Computed values

Compound & Symmetry & System & Theory & Remark & ²⁹Si a$_{iso}$ [MHz] & Anisotropic ²⁹Si hyperfine constant b (A∥ = a + 2b) [MHz] \\
\hline
Si & - & complex of In on a lattice site and Sn on a lattice site, charge 0, spin 1/2, about C3v symmetry, nucleus: Si with 4 Si at 2.34 to 2.36 Å, 7.87 Å from the atom with the most spin, mean of 3 alike & HSE06 & the isotropic part lacks core polarization & -5.43 & -1.88 \\
4H-SiC & P6$_3$mc, #186 & complex of a P-for-Si substitution and a vacant Si site, 4H polytype, charge -2, spin 1/2, on the hexagonal site of Si and the quasi-cubic site of Si, about C1 symmetry, nucleus: Si with 4 C at 1.83 to 1.91 Å, 1.83 Å from the atom with the most spin, the higher in isotropic coupling's size of 2 such & r²SCAN on HSE06 geometries & the isotropic part lacks core polarization & 29.1 & 1.11 \\